Crystal; Space group; Method; Remark; Result
antiperovskite Ce₃AlN; Pm-3m; r2SCAN; the magnetic order is undecided; "largest atomic moment 0.79 μB; magnetisation 0.00 T; size of the spin polarisation at Fermi level 0.00 %; lead of parallel spins over the best other order 0.0 meV per magnetic atom"
magnesium molybdenum oxide Mg₃Mo₂O₇; Cc; r2SCAN+U; the magnetic order is undecided; "largest atomic moment 1.13 μB; magnetisation 0.36 T; lead of parallel spins over the best other order 0.0 meV per magnetic atom"
intermetallic TiV₃; Fm-3m; r2SCAN; -; "largest atomic moment 1.71 μB; magnetisation 0.17 T; size of the spin polarisation at Fermi level 3 %"
iron cobalt germanide Fe₂Co₂Ge; R-3m; r2SCAN; -; "largest atomic moment 3.02 μB; magnetisation 1.65 T; size of the spin polarisation at Fermi level 23 %; lead of parallel spins over the best other order 121 meV per magnetic atom"